DFT results

Compound & System & Theory & Remark & Net s spin on the atom (in its PAW sphere) [electrons] & Net p spin on the atom (in its PAW sphere) [electrons] \\
\hline
amorphous InGaZnO$_4$ (a-InGaZnO$_4$) & O atom (neighbours Ga at 1.84 Å (which has 4 O), Ga at 1.97 Å (5 O), In at 2.28 Å (5 O), In at 2.45 Å (6 O); 2.19 Å from the defect) at an O vacancy (charge +1; the missing O was bonded to 1 In, 1 Ga and 1 Zn; nearest metals In at 1.9 Å, Zn at 2.1 Å, Ga at 2.3 Å, In at 3.0 Å and In at 3.4 Å) & r²SCAN & a learned potential made the glass; it may ionize in a larger cell; this form is never the stable one in HSE06 & 0.012 & 0.062 \\